formula & symmetry & system & functional & work function [eV] \\
\hline
ZrGa (103) & I4$_{1}$/amd, No. 141 & Zr termination above Zr and 2 Ga & r²SCAN & 3.86 \\
L12 VPd$_{3}$ (100) & - & 2 Pd termination above VPd & r²SCAN & 4.65 \\
Ti2ZnGa3 & Cmmm & (131) surface, ending in Ti2ZnGa3 over Ti2ZnGa3 & r²SCAN & 4.41 \\
ZrRuRhAl & F-43m & (100) surface, ending in RuRh over ZrAl & r²SCAN & 3.95 \\
La$_{4}$IrSe$_{2}$S (100) & P2/m, No. 10 & a half layer of SeS termination above La & r2SCAN+rVV10 & 4.20 \\
Ta$_{5}$N$_{6}$ (10$\bar{1}$2) & P6$_{3}$/mcm, No. 193 & N termination above Ta, N and Ta & r²SCAN & 3.36 \\
cubic perovskite SrCrO$_{3}$ (110) & Pm$\bar{3}$m, No. 221 & a half layer of O termination above SrCrO & r²SCAN & 5.13 \\
BaPd$_{2}$As$_{2}$ (101) & P4/mmm, No. 123 & a half layer of Pd termination above As & r²SCAN & 3.81 \\